Computed values

Formula  Space group  Theory  Result
Cu6Au3Zn  P21/m  r²SCAN  states at the Fermi level per eV per atom of its element (Cu 3d) 0.095; states at the Fermi level per eV per atom of its element (Au 5d) 0.075; states at the Fermi level per eV per atom of its element (Zn 3d) 0.007
ScAg2Zn10  Fmmm  r²SCAN  permittivity at 633 nm (ε1) -6.5; permittivity at 633 nm (ε2) 18